Simulation summary

compound & symmetry & system & theory & remark & result \\
\hline
SrWO4 & C2/c & Ta substituting for Sr, 1 in 4 & LDA & doubtful: the moment doesn't fit the electron count, so bands are partly filled on this k-mesh & net magnetic moment of the simulation cell (spin only) 0.778 μ_B; largest single-site spin moment (m_max) 0.080 μ_B \\
CsHgAlF6 & P312 & neutral F interstitial, 27-atom cell & LDA & - & net magnetic moment of the simulation cell (spin only) 0.965 μ_B; largest single-site spin moment (m_max) 0.286 μ_B \\
Mg2Cd3S3Se2 & Cm, monoclinic & P_S (next to 1 Cd and 3 Mg), 1-in-9 replacement & r2SCAN+D4 & - & net magnetic moment of the simulation cell (spin only) 1 μ_B; largest single-site spin moment (m_max) 0.450 μ_B \\
SrCaTi2N4 & P4mm & neutral Sr interstitial, 32-atom cell & LDA & doubtful & net magnetic moment of the simulation cell (spin only) 0.000 μ_B \\